DFT results

Calculations on the (100) surface of Cd2ZnSeTe2 [Cmc21] (13.2 Å film) with r²SCAN+D3(BJ)-ATM yield an ionisation energy of 5.7 eV. Calculations on a (001) slab of CoAsTe [P2<sub>1</sub>3] (14.8 Å film) with r²SCAN+rVV10 yield an ionisation energy of 5.0 eV. With r²SCAN, we obtain for a (001) slab of orthorhombic inverse perovskite Sr<sub>3</sub>SiO (10.6 Å film) an ionisation energy of 1.9 eV. With PBEsol+D3, we obtain for the (11-20) surface of KBaSb [P63/mmc] (8.9 Å film) an ionisation energy of 2.8 eV. With HSE, we obtain for a (010) slab of ordered Si<sub>0.5</sub>Ge<sub>0.25</sub>Sn<sub>0.25</sub> [Fmm2] (9.7 Å film, hydrogen-capped) an ionisation energy of 4.7 eV. With r²SCAN, we obtain for a (010) slab of K<sub>2</sub>TlBr<sub>3</sub> [Immm] (9.8 Å film) an ionisation energy of 5.8 eV. Calculations on the (100) surface of LaTl5Te4 [C2/m] (9.9 Å film) with HSE yield an ionisation energy of 4.3 eV. Calculations on a (010) slab of Sc<sub>2</sub>V<sub>2</sub>O<sub>7</sub> [C2/m] (13.3 Å film) with r²SCAN yield an ionisation energy of 3.6 eV. With r²SCAN+rVV10, we obtain for a (100) slab of Sr<sub>2</sub>MnO<sub>3</sub>Cl [P4/nmm] (7.7 Å film) an ionisation energy of 3.7 eV. With HSE, we obtain for a (11-20) slab of CsPbBiCl<sub>6</sub> [P312] (3.7 Å film) an ionisation energy of 7.3 eV. Calculations on a (11-20)-oriented film of RbRuF<sub>6</sub> (about 8 Å thick, with Br for the outermost F) with r²SCAN yield an ionisation energy of 7.2 eV. With rMS-RPBEl, we obtain for a sheet of Ge4SeSTe2 (remark: doubtful) an ionisation energy of 4.0 eV.